* PdNiCu3 in C2/c, No. 15, on the lattice of PdAuCu3: PBEsol+DMFT largest lasting moment of a d shell in the paramagnet 0.561 μB, largest instantaneous moment of a d shell 1.014 μB, mass enhancement of the quasiparticles 2.236
* Co3Ag2Cu2 in Cm: PBEsol+DMFT largest lasting moment of a d shell in the paramagnet 1.183 μB, largest instantaneous moment of a d shell 1.703 μB, mass enhancement of the quasiparticles 3.130
* orthorhombic lanthanum titanium trioxide, +4.5% shear strain between [010] and [001]: PBEsol+DMFT largest lasting moment of a d shell in the paramagnet 0.451 μB, largest instantaneous moment of a d shell 1.352 μB, mass enhancement of the quasiparticles 1.855
* Co2Pt2NiAl in C2/m, +3% uniaxial strain along [001], other dimensions held: PBEsol+DMFT largest lasting moment of a d shell in the paramagnet 1.153 μB, largest instantaneous moment of a d shell 1.707 μB, mass enhancement of the quasiparticles 2.718
* RbCaRhF6 in F-43m, No. 216: PBEsol+DMFT largest lasting moment of a d shell in the paramagnet 0.019 μB, largest instantaneous moment of a d shell 0.813 μB
* Sr2RuZnO6 in C2/m: PBEsol+DMFT largest lasting moment of a d shell in the paramagnet 1.412 μB, largest instantaneous moment of a d shell 2.097 μB
* MnAu4 in C2/m: PBEsol+DMFT (remark: not the ground state) largest lasting moment of a d shell in the paramagnet 3.882 μB, largest instantaneous moment of a d shell 3.970 μB
* Ba2CaRuSe6 in I4/m, No. 87, -2.4% biaxial strain in the (001) plane: PBEsol+DMFT largest lasting moment of a d shell in the paramagnet 0.071 μB, largest instantaneous moment of a d shell 1.256 μB
* CrGa3 in I4/mmm, No. 139, on the lattice of CrAl3: PBEsol+DMFT largest lasting moment of a d shell in the paramagnet 2.542 μB, largest instantaneous moment of a d shell 3.051 μB
* diiron silicide in P-62m, No. 189, at 1.5 GPa: PBEsol+DMFT largest lasting moment of a d shell in the paramagnet 1.122 μB, largest instantaneous moment of a d shell 1.998 μB, mass enhancement of the quasiparticles 2.308
* MoAg2 in Cmcm, No. 63: PBEsol+DMFT largest lasting moment of a d shell in the paramagnet 0.420 μB, largest instantaneous moment of a d shell 1.918 μB, mass enhancement of the quasiparticles 1.301
* Na2NiH4 in I4/mmm: PBEsol+DMFT largest lasting moment of a d shell in the paramagnet 0.071 μB, largest instantaneous moment of a d shell 0.969 μB, mass enhancement of the quasiparticles 1.201
* C10H10Br2N2Pd in C2/m, No. 12, -3% biaxial strain in the (100) plane: PBEsol+DMFT largest lasting moment of a d shell in the paramagnet 0.003 μB, largest instantaneous moment of a d shell 0.819 μB
* FePd3Ag in Cmcm: PBEsol+DMFT largest lasting moment of a d shell in the paramagnet 2.991 μB, largest instantaneous moment of a d shell 3.086 μB
* Ba2PtPdSn4 in Amm2, No. 38: PBEsol+DMFT largest lasting moment of a d shell in the paramagnet 0.014 μB, largest instantaneous moment of a d shell 0.657 μB, mass enhancement of the quasiparticles 1.002
* SrGd2NiO5 in Immm, on the lattice of BaGd2NiO5: PBEsol+DMFT largest lasting moment of a d shell in the paramagnet 1.835 μB, largest instantaneous moment of a d shell 1.888 μB